DFT results

YAu2 in P6/mmm, 3 GPa by DFT (PBEsol) => cell volume per atom 20 Å3/atom
Cd2AlNbS6 in R3 by LAK => calculated Eg 1.5 eV
MgZnO2 in R3m by DFT (PBEsol) => formation enthalpy -2.1 eV atom⁻¹
Al5P3As2 in R3m, on the lattice of Ga5P3As2 by DFT (r2SCAN) => directional harmonic mean hole mass ⟨1/mh*⟩⁻¹ 0.383 m_0
Fe in I4/mmm by DFT (PBE) => near-Fermi-level density of states (DOS, window half-width ≈ 0.4 eV) 1.237 states/eV per atom, highest spin magnetic moment among all atomic sites 1.714 μ_B [observed: Fe (fcc, Fm-3m): ordered moment = 0.7 μB (for Fe, metastable fcc phase)]
CdHg3SeTe3 in P4/mmm by PW91 => cell volume per atom 28 Å3/atom
B5NP4 in Cm by GFN1-xTB (tight binding) => lowest optical phonon frequency at Γ (imaginary shown as negative) 188.9 cm-1
BiScSe2Te in R3m by PBE+D3(BJ) => elastic tensor component C13 19.28 GPa, elastic tensor component C33 49.19 GPa, elastic tensor component C44 18.88 GPa, ν (Hill average) 0.254
Hg2SSe in P-4m2, -0.5% biaxial strain in the (001) plane by DFT (PBE) => lattice constant a 4.315 angstrom, c-axis lattice parameter 6.186 angstrom, density 7.383 g/cm³, mean distance to the closest neighbouring atom 2.634 angstrom, shortest Hg–X distance (X in the first shell) 2.613 angstrom, longest Hg–neighbour distance in the first coordination sphere 2.698 angstrom
InSc2N3 in P-3m1 by DFT (PBE) => calculated Eg 1.0 eV
Si2GeSn in Cm, uniaxial ε_[100] = +1%, ε⊥ = 0 by GFN1-xTB (tight binding) => total energy per atom referenced to zero strain 0.856 meV/atom, tension-positive uniaxial stress 1.056 GPa
β-InSe in P6_3/mmc by PBE+D3(BJ) => cell volume per atom 30 Å3/atom
Ga3PSb2 in Imm2, -1.2% biaxial strain in the (010) plane by DFT (r2SCAN) => total energy per atom referenced to zero strain 3.353 meV/atom, average of the two in-plane principal stresses (tension taken as positive) -1.701 GPa
Rh2Ni in P-3m1 by DFT (PBEsol) => Drude ħω_p (ab-plane component) 7.889 eV, Drude plasma energy ħω_p along the c axis 7.401 eV, direction-averaged ρλ 3.977 10⁻¹⁶ Ω m², in-plane ρλ product 3.986 10⁻¹⁶ Ω m², ρλ along the c-axis 3.958 10⁻¹⁶ Ω m², ν (Hill average) 0.276
CdI2-type SnSe2 by GW (G₀W₀@PBE) => calculated Eg 0.9 eV [observed: band gap = 1.0 eV]
HfZr3O8 in P-42m, -2% biaxial strain in the (110) plane by DFT (PBEsol) => cell volume per atom 11 Å3/atom
Be3InPBi2 in P-6m2 by MACE-MPA-0 (machine-learned potential) (remark: doubtful: it relaxed to a cell whose proportions differ from the given one's by over 8%) => formation enthalpy 0.2 eV atom⁻¹
CaFe2O4 in Cmcm, uniaxial strain ∥ [001]: +1% by DFT (PBEsol) => cell volume per atom 10 Å3/atom
YSc in P-6m2, +1.2% isotropic strain within the (0001) plane by SCAN => calculated Eg 0.0 eV
rock-salt LaSb in Fm-3m, +2% biaxial strain in the (001) plane by DFT (PBEsol) (remark: doubtful) => near-Fermi-level density of states (DOS, window half-width ≈ 0.2 eV) 0.144 states/eV per atom
SnGeO2Se2 in Cmmm, on the lattice of SnGeO2S2 by DFT (PBE) => mean distance to the closest neighbouring atom 2.161 angstrom, ⟨dNN⟩ (Se site, 3-fold coordination) 2.436 angstrom
Ni2InBi in P4mm, 8 GPa by DFT (PBEsol) => cell volume per atom 16 Å3/atom
HfSnNbS6 in P3m1 by PBE+D3(BJ) => near-Fermi-level density of states (DOS, window half-width ≈ 0.2 eV) 0.274 states/eV per atom
Hf3SiO8 in Immm by revPBE => directional harmonic mean hole mass ⟨1/mh*⟩⁻¹ 1.776 m_0
LaYRh6Sn4 in P6/mmm by WC (remark: doubtful: it includes the strain energy of another functional's geometry) => formation enthalpy -0.6 eV atom⁻¹
beta-Ge3N4 in P63/m, +1.5% biaxial strain in the (0001) plane by DFT (PBEsol) => cell volume per atom 13 Å3/atom
TaS2, 2D sheet by WC => near-Fermi-level density of states (DOS, window half-width ≈ 0.2 eV) 0.748 states/eV per atom, average in-plane Young's modulus of the sheet 107.6 N/m
CaPbTi2O6 in Pmm2 by SevenNet-l3i5 (machine-learned potential) (remark: doubtful: it relaxed to a cell whose proportions differ from the given one's by over 8%) => arithmetic mean of the Voigt and Reuss shear moduli 34.62 GPa, modulus of elasticity (Hill average) 88.30 GPa, ν (Hill average) 0.275, aggregate compressional wave velocity VP 4.571 km s⁻¹, S-wave velocity of the polycrystalline material 2.545 km s⁻¹, θD from elastic constants 353.1 K
La2FeAlO6 in P4/mmm by DFT (PBEsol) (remark: doubtful: it includes the strain energy of another functional's geometry) => formation enthalpy -2.9 eV atom⁻¹
wurtzite GaAs by PBE+D3(BJ) => formation enthalpy -0.3 eV atom⁻¹ [observed: GaAs (cubic, F-43m): formation enthalpy = -72 kJ/mol]
SrAl2HfO6 in R32, at 16 GPa by mBJ => calculated minimum direct band gap 5.416 eV
W3Mo5 in C2, +2.4% isotropic strain within the (001) plane by DFT (r2SCAN) (remark: doubtful) => total energy per atom referenced to zero strain 25.39 meV/atom